Computed values

Crystal, Space group, Functional, Remark, ΔHf [eV/atom], experimental value
RbK2H2F, I4/mmm, LDA, doubtful: it includes the strain energy of another functional's geometry, -1.15, -
trigonal ordered YIn0.5Al0.5N2, P3m1, WC, -, -1.26, -
MoP2, C2/m, HSE06, doubtful: it includes the strain energy of another functional's geometry, -0.57, -
hexagonal ZnSc3O, P63/m, revTPSS, doubtful: it includes the strain energy of another functional's geometry, -1.34, -
orthorhombic GaZn2PtSr, Imm2, HSE06, -, -0.56, -
trigonal ZnHgMgSe3, P3m1, PET-MAD-S 1.6 (machine-learned potential), -, -0.84, -
rhombohedral ordered Cd0.75Zn0.25S0.25Te0.75, R3m, r²SCAN+D3(BJ), -, -0.57, -
trigonal tin monosulfide (SnS), P3m1, mBEEF, doubtful: it includes the strain energy of another functional's geometry, -0.32, SnS (Pnma): formation enthalpy -100 kJ/mol (298 K)
tetragonal ordered Cd0.5Hg0.5Sn0.5Si0.5Bi2, I-4, HSE06, -, 0.14, -
orthorhombic Y2ScN3, Immm, PET-OMat-S (machine-learned potential), -, -1.80, -
rhombohedral K3Rb3TeS2Se3, R3, HSE06, -, -1.01, -
tetragonal GaZn2AuBa, I4mm, PBEsol, -, -0.41, -
MgZr6Sn, P-6m2, PBEsol, -, -0.22, -
Cu3SbTe4, C2/m, PBEsol, -, 0.03, -
trigonal GaPbTlH6, P3m1, r²SCAN, -, 0.28, -
tetragonal Al4Pt5W, P4/mmm, r²SCAN, -, -0.79, -